Task: estimate the HSE06-D3(BJ)//r2SCAN+rVV10 result for the reaction Ge2H6(g) → GeH3* + GeH3* (dissociative adsorption; GeH3 goes to the Si rest atom and GeH3 to the Si adatom) at an adatom and the nearest rest atom (bare Si and bare Si) on clean Si(111)-(2×2) adatom reconstruction (periodic surface cell, 1.54 nm²) (remark: r2SCAN+rVV10 missed its lab check on barriers).
Answer: activation barrier (from the adsorbed state) 0.52 eV, transition-state energy (relative to the separated reactants) -0.06 eV, reverse barrier 2.41 eV and overall barrier (largest rise from any state to a later one) 0.52 eV

Q: What does DFT (r2SCAN) give for a Zn atom (bonded to 4 O; 2.32 Å from the defect) at interstitial H (charge -1; as a hydroxyl; nearest metals Zn at 2.3 Å, Zn at 2.4 Å, Zn at 2.5 Å, In at 2.8 Å and Zn at 3.0 Å) in amorphous indium-zinc oxide (1:2 In:Zn) (remark: not checked against measurements; a learned potential made the glass; metals trap two of the electrons, and in HSE06 such forms are almost never as stable as charge +1; without the cell's charged background, about 0.2 eV higher per unit of positive charge; with the core hole its sign may differ)?
A: The initial-state Zn 1s binding-energy shift (relative to its element's mean in the defect-free film) is 0.32 eV and the initial-state Zn 1s binding-energy shift (relative to the same atom without the defect) is -0.16 eV.